* RhPd₃Ge₄ (Pm), neutral vacancy on the palladium sublattice (VPd) (site 3 of 3), 32-atom cell: rev-vdW-DF2 density of states within about 0.4 eV of the Fermi energy 0.299 states/eV per atom
* Fe5Si3 (P63/mcm), Ga substituting for Fe (15-fold site), 1 in 20: r2SCAN+rVV10 density of states within about 0.4 eV of the Fermi energy 0.625 states/eV per atom, spin polarization near EF -54.21 %, maximum spin magnetic moment on a single atom 2.320 μ_B
* LaFe₃Ge₂ (P6₃/mmc), neutral lanthanum antisite on the iron site (LaFe) (7-fold site), 36-atom cell: hybrid DFT (HSE06) density of states within about 0.4 eV of the Fermi energy 0.392 states/eV per atom, spin polarization near EF -13.68 %, maximum spin magnetic moment on a single atom 3.049 μ_B
* KSrNb₂O₆ (Cmmm), nitrogen substituting for oxygen (NO) (site 1 of 2), 1 in 18: hybrid DFT (HSE06) density of states within about 0.4 eV of the Fermi energy 0.143 states/eV per atom
* SrCuO₂ (Cmcm), sulfur substituting for oxygen (SO) (3-fold site), 1 in 16: DFT (PBEsol) density of states within about 0.4 eV of the Fermi energy 0.171 states/eV per atom
* Sr₃NbTi₂O₉ (P3̄m1), chlorine substituting for oxygen (ClO) (next to 2 Ti), 1 in 27: DFT (r2SCAN) density of states within about 0.4 eV of the Fermi energy 0.219 states/eV per atom
* CaSb3 (C2/m), neutral O interstitial, 32-atom cell: hybrid DFT (HSE06) (remark: doubtful: the cells may differ in a second way, such as a distortion that only some of them made, so their differences needn't come from the stated change) density of states within about 0.4 eV of the Fermi energy 0.079 states/eV per atom
* YAuIn (P31m): sX-LDA density of states within about 0.4 eV of the Fermi energy 0.413 states/eV per atom